Simulation summary

crystal  space group  case  method  remark  lowest optical phonon at the zone centre (negative if imaginary) [cm⁻¹]
NbCr2C2  R-3m  +0.75% uniaxial strain along [1-100]  SevenNet-l3i5 (machine-learned potential)  -  141.0
TiCo2Pt  P4/mmm  -1.5% biaxial strain in the (001) plane  PBEsol  doubtful: the cell isn't fully relaxed  156.2